Calculated properties

We ran transition-state theory on rev-vdW-DF2//r2SCAN+rVV10 on the reaction Si3H8(g) → Si3H7* + H* (dissociative adsorption) at neighbouring atoms of two dimers in one row (bare Si and bare Si) on clean Si(001)-(2×1) (2.36 nm² supercell) (remark: r2SCAN+rVV10 missed its lab check on barriers) and found that its log10 of the rate of crossing the barrier in s⁻¹ (from the gas at 1 Torr, per free site, 400 °C) is 3.7, its log10 of the rate of crossing the barrier in s⁻¹ (from the gas at 1 Torr, per free site, 600 °C) is 3.0, its log10 of the rate of crossing the barrier in s⁻¹ (from the gas at 1 Torr, per free site, 800 °C) is 2.6, its log10 of the rate of crossing the barrier in s⁻¹ (from the gas at 1 Torr, per free site, 1000 °C) is 2.3, its log10 of the rate constant of crossing the barrier in s⁻¹ (from the adsorbed state, 400 °C) is 10.2 and its log10 of the rate constant of crossing the barrier in s⁻¹ (from the adsorbed state, 600 °C) is 10.6.
When the etch step (*Ge)(*GeH)2GeH + NH3(g) → (*Ge)(*GeH)GeH(NH2) + *GeH2 (NH3 breaking the Ge-Ge chain bond) on (110)-oriented germanium in which every top surface atom carries one H atom (cell area 1.36 nm²) is calculated with transition-state theory on HSE06-D3(BJ)//r2SCAN+rVV10 with a ωB97M-V cluster correction (remark: r2SCAN+rVV10 missed its lab check on barriers), the log10 of the rate of crossing the barrier in s⁻¹ (from the gas at 1 Torr, per free site, 25 °C) is -28.2, the log10 of the rate of crossing the barrier in s⁻¹ (from the gas at 1 Torr, per free site, 250 °C) is -15.1, the log10 of the rate of crossing the barrier in s⁻¹ (from the gas at 1 Torr, per free site, 600 °C) is -8.0 and the log10 of the rate constant of crossing the barrier in s⁻¹ (from the adsorbed state, 25 °C) is -22.0.
We ran transition-state theory on RPBE//r2SCAN+rVV10 on the reaction AsH3(g) → AsH2* + H* (dissociative adsorption) at two atoms of one trimer (bare As and bare As) on clean GaAs(111)B-2×2 (1.66 nm² cell) (remark: r2SCAN+rVV10 missed its lab check on barriers) and found that its log10 of the rate of crossing the barrier in s⁻¹ (from the gas at 1 Torr, per free site, 400 °C) is -13.4, its log10 of the rate of crossing the barrier in s⁻¹ (from the gas at 1 Torr, per free site, 550 °C) is -10.3 and its log10 of the rate of crossing the barrier in s⁻¹ (from the gas at 1 Torr, per free site, 700 °C) is -8.2.
We ran transition-state theory on ωB97M-V//r2SCAN+rVV10 on the reaction SiH4(g) + Cl* → H* + SiH3Cl(g) (exchange with a surface group; the two bonds swap partners) at a surface Si atom on Cl-covered Si(001)-2×1, with one Ge atom just under the site (2.36 nm² cell) (remark: not checked against measurements) and found that its log10 of the rate of crossing the barrier in s⁻¹ (from the gas at 1 Torr, per free site, 400 °C) is -9.0, its log10 of the rate of crossing the barrier in s⁻¹ (from the gas at 1 Torr, per free site, 600 °C) is -6.2, its log10 of the rate of crossing the barrier in s⁻¹ (from the gas at 1 Torr, per free site, 800 °C) is -4.4 and its log10 of the rate of crossing the barrier in s⁻¹ (from the gas at 1 Torr, per free site, 1000 °C) is -3.1.
When the etch step (*N)2(*NH)SiF + HF(g) → (*N)2SiF2···*NH2 (HF adding across the Si-N back bond (to *NH)) on β-Si$_{3}$N$_{4}$(0001) with 6.0 × 10¹⁴ F/cm² and 6.0 × 10¹⁴ NH/cm² (cell area 1.50 nm²) is calculated with transition-state theory on r2SCAN+rVV10 (remark: this method missed its lab check on barriers), the log10 of the rate of crossing the barrier in s⁻¹ (from the gas at 1 Torr, per free site, 25 °C) is -12.2, the log10 of the rate of crossing the barrier in s⁻¹ (from the gas at 1 Torr, per free site, 250 °C) is -6.0, the log10 of the rate of crossing the barrier in s⁻¹ (from the gas at 1 Torr, per free site, 600 °C) is -2.7, the log10 of the rate constant of crossing the barrier in s⁻¹ (from the adsorbed state, 25 °C) is -6.7 and the log10 of the rate constant of crossing the barrier in s⁻¹ (from the adsorbed state, 250 °C) is 0.9.
We ran transition-state theory on r2SCAN+rVV10 on the reaction SiH2Cl2(g) → SiH2Cl* + Cl* (dissociative adsorption) at the two atoms of one dimer (bare Si and bare Si) on Si(001)-(2×1):H with one Sn atom immediately below the reaction site, which is itself not part of the H coverage (2.36 nm² supercell) (remark: this method missed its lab check on barriers) and found that its log10 of the rate of crossing the barrier in s⁻¹ (from the gas at 1 Torr, per free site, 400 °C) is 3.1, its log10 of the rate of crossing the barrier in s⁻¹ (from the gas at 1 Torr, per free site, 600 °C) is 2.7, its log10 of the rate of crossing the barrier in s⁻¹ (from the gas at 1 Torr, per free site, 800 °C) is 2.5, its log10 of the rate of crossing the barrier in s⁻¹ (from the gas at 1 Torr, per free site, 1000 °C) is 2.4, its log10 of the rate constant of crossing the barrier in s⁻¹ (from the adsorbed state, 400 °C) is 11.3 and its log10 of the rate constant of crossing the barrier in s⁻¹ (from the adsorbed state, 600 °C) is 11.4.
We ran transition-state theory on r2SCAN+rVV10 on the etch step (*O)2SiF2 + PF3(g) → (*O)SiF3 + *OPF2 (PF3 breaking the Si-O back bond; once the site has reacted with 1 HF) on amorphous SiO2 with 4.1 OH per nm² (at the Si that starts bonded to F at 1.57, F at 1.58, O at 1.60 and O at 1.61 Å, whose 1.61 Å bond breaks, 1.45 nm² cell) (remark: this method missed its lab check on barriers; one patch of a glass that a learned potential made; one site of one small amorphous model; the surface is metastable, as it has a lower form) and found that its log10 of the rate of crossing the barrier in s⁻¹ (from the gas at 1 Torr, per free site, 25 °C) is -23.8, its log10 of the rate of crossing the barrier in s⁻¹ (from the gas at 1 Torr, per free site, 250 °C) is -13.3, its log10 of the rate of crossing the barrier in s⁻¹ (from the gas at 1 Torr, per free site, 600 °C) is -7.5, its log10 of the rate constant of crossing the barrier in s⁻¹ (from the adsorbed state, 25 °C) is -21.7, its log10 of the rate constant of crossing the barrier in s⁻¹ (from the adsorbed state, 250 °C) is -7.6 and its log10 of the rate constant of crossing the barrier in s⁻¹ (from the adsorbed state, 600 °C) is -0.1.
We ran transition-state theory on rev-vdW-DF2//r2SCAN+rVV10 on the ligand transfer F* + SiCl2(CH3)2 → Cl* + SiFCl(CH3)2, which hands Cl to the added Hf atom (originally bonded to 6 F) on HfF4(100) with one added HfF4 unit (1.52 nm² cell) (remark: r2SCAN+rVV10 missed its lab check on barriers) and found that its log10 of the rate of crossing the barrier in s⁻¹ (from the gas at 1 Torr, per free site, 150 °C) is -2.4, its log10 of the rate of crossing the barrier in s⁻¹ (from the gas at 1 Torr, per free site, 250 °C) is -2.0, its log10 of the rate of crossing the barrier in s⁻¹ (from the gas at 1 Torr, per free site, 350 °C) is -1.7, its log10 of the rate constant of crossing the barrier in s⁻¹ (from the adsorbed state, 150 °C) is 4.3, its log10 of the rate constant of crossing the barrier in s⁻¹ (from the adsorbed state, 250 °C) is 5.8 and its log10 of the rate constant of crossing the barrier in s⁻¹ (from the adsorbed state, 350 °C) is 6.8.
We ran transition-state theory on rev-vdW-DF2//r2SCAN+rVV10 on the etch step *Hf + *OH + HBr(g) → *Hf-Br + H2O(g) (HBr turning OH into H2O) on aminated monoclinic HfO$_{2}$(001) with bridging NH$_{2}$ and OH densities of 3.8 and 3.8 nm⁻² (1.06 nm² supercell) (remark: not checked against measurements; a lower path may exist; the products lie above the transition state; the surface is metastable, as it has a lower form) and found that its log10 of the rate of crossing the barrier in s⁻¹ (from the gas at 1 Torr, per free site, 250 °C) is 4.0, its log10 of the rate of crossing the barrier in s⁻¹ (from the gas at 1 Torr, per free site, 600 °C) is 3.4, its log10 of the rate constant of crossing the barrier in s⁻¹ (from the adsorbed state, 25 °C) is 11.1, its log10 of the rate constant of crossing the barrier in s⁻¹ (from the adsorbed state, 250 °C) is 11.6 and its log10 of the rate constant of crossing the barrier in s⁻¹ (from the adsorbed state, 600 °C) is 11.9.
We ran transition-state theory on RPBE//r2SCAN+rVV10 on the etch step CF4(g) → CF3 (on 1 O and 1 Sr) + F (on 4 Sr and 1 Ti) (CF4 breaking its C-F bond) on bare tetragonal SrTiO3(001), SrO-ended (1.21 nm² cell) (remark: not checked against measurements) and found that its log10 of the rate of crossing the barrier in s⁻¹ (from the gas at 1 Torr, per free site, 25 °C) is -29.4, its log10 of the rate of crossing the barrier in s⁻¹ (from the gas at 1 Torr, per free site, 250 °C) is -15.8 and its log10 of the rate of crossing the barrier in s⁻¹ (from the gas at 1 Torr, per free site, 600 °C) is -8.2.
When the reaction O-H* + InMe3 → O-InMe2* + CH4 (first ligand exchange) on hydroxylated anatase TiO$_{2}$(001) surface with a terminal OH density of 4.7 nm⁻² (1.28 nm² supercell) is calculated with transition-state theory on r2SCAN+rVV10 (remark: this method missed its lab check on barriers), the log10 of the rate of crossing the barrier in s⁻¹ (from the gas at 1 Torr, per free site, 400 °C) is 4.4, the log10 of the rate constant of crossing the barrier in s⁻¹ (from the adsorbed state, 100 °C) is 9.3, the log10 of the rate constant of crossing the barrier in s⁻¹ (from the adsorbed state, 200 °C) is 10.1, the log10 of the rate constant of crossing the barrier in s⁻¹ (from the adsorbed state, 300 °C) is 10.6 and the log10 of the rate constant of crossing the barrier in s⁻¹ (from the adsorbed state, 400 °C) is 11.0.
When the etch step *Ge + *OH + HF(g) → *Ge-F + H2O(g) (HF turning OH into H2O; once the site has reacted with 1 HF) on clean (110) facet of rutile-structured GeO$_{2}$ (1.07 nm² supercell) is calculated with transition-state theory on ωB97M-V//r2SCAN+rVV10 (remark: not checked against measurements; sensitive to the slab's thickness; the products lie above the transition state), the log10 of the rate of crossing the barrier in s⁻¹ (from the gas at 1 Torr, per free site, 600 °C) is 4.6, the log10 of the rate constant of crossing the barrier in s⁻¹ (from the adsorbed state, 25 °C) is 10.6, the log10 of the rate constant of crossing the barrier in s⁻¹ (from the adsorbed state, 250 °C) is 11.3 and the log10 of the rate constant of crossing the barrier in s⁻¹ (from the adsorbed state, 600 °C) is 11.7.
When the etch step CHF3(g) → CHF (on 1 O) + 2 F (each on 1 Ir) (CHF3 breaking its C-F bond) on clean IrO$_{2}$(110) (1.20 nm² supercell) is calculated with transition-state theory on r2SCAN+rVV10 (remark: not checked against measurements; a lower path may exist; a structure isn't fully relaxed), the log10 of the rate of crossing the barrier in s⁻¹ (from the gas at 1 Torr, per free site, 250 °C) is -3.0, the log10 of the rate of crossing the barrier in s⁻¹ (from the gas at 1 Torr, per free site, 600 °C) is -0.9, the log10 of the rate constant of crossing the barrier in s⁻¹ (from the adsorbed state, 25 °C) is -10.5, the log10 of the rate constant of crossing the barrier in s⁻¹ (from the adsorbed state, 250 °C) is -0.3 and the log10 of the rate constant of crossing the barrier in s⁻¹ (from the adsorbed state, 600 °C) is 5.2.
We ran transition-state theory on RPBE//r2SCAN+rVV10 on the reaction CH4(g) → CH3* + H* (dissociative adsorption; CH3 goes to the Ga adatom and H to the N rest atom) at an adatom and the nearest rest atom (bare Ga and bare N) on bare GaN(000$\bar{1}$)-2×2 surface with Ga adatoms (1.05 nm² supercell) (remark: r2SCAN+rVV10 missed its lab check on barriers) and found that its log10 of the rate of crossing the barrier in s⁻¹ (from the gas at 1 Torr, per free site, 700 °C) is -2.7, its log10 of the rate of crossing the barrier in s⁻¹ (from the gas at 1 Torr, per free site, 900 °C) is -1.6 and its log10 of the rate of crossing the barrier in s⁻¹ (from the gas at 1 Torr, per free site, 1100 °C) is -0.7.
When the etch step NF3(g) → F (on 2 Cu) + NF2 (on 2 Cu) (NF3 breaking its N-F bond) on clean Cu(110) slab (1.08 nm² supercell) is calculated with transition-state theory on RPBE//r2SCAN+rVV10 (remark: not checked against measurements), the log10 of the rate of crossing the barrier in s⁻¹ (from the gas at 1 Torr, per free site, 25 °C) is -5.8, the log10 of the rate of crossing the barrier in s⁻¹ (from the gas at 1 Torr, per free site, 250 °C) is -2.2 and the log10 of the rate of crossing the barrier in s⁻¹ (from the gas at 1 Torr, per free site, 600 °C) is -0.1.
We ran transition-state theory on RPBE//r2SCAN+rVV10 on the etch step HF(g) → F (on 3 Rh) + H (on 3 Rh) (HF breaking its H-F bond) on bare Rh(111) (0.99 nm² cell) (remark: not checked against measurements; its electronic state is in doubt; r2SCAN+rVV10's magnetism here may be an artefact) and found that its log10 of the rate of crossing the barrier in s⁻¹ (from the gas at 1 Torr, per free site, 25 °C) is -7.7, its log10 of the rate of crossing the barrier in s⁻¹ (from the gas at 1 Torr, per free site, 250 °C) is -2.9 and its log10 of the rate of crossing the barrier in s⁻¹ (from the gas at 1 Torr, per free site, 600 °C) is -0.2.
We ran transition-state theory on RPBE//r2SCAN+rVV10 on the ligand transfer F* + BCl3 → Cl* + BFCl2, which hands Cl to a top Sn atom (originally bonded to 5 O and 1 F) on fluorinated rutile SnO2(110), with 9.3 F per nm² (1.29 nm² cell) (remark: r2SCAN+rVV10 missed its lab check on barriers; its electronic state is in doubt; sensitive to the slab's thickness) and found that its log10 of the rate of crossing the barrier in s⁻¹ (from the gas at 1 Torr, per free site, 150 °C) is -14.5, its log10 of the rate of crossing the barrier in s⁻¹ (from the gas at 1 Torr, per free site, 250 °C) is -11.6 and its log10 of the rate of crossing the barrier in s⁻¹ (from the gas at 1 Torr, per free site, 350 °C) is -9.6.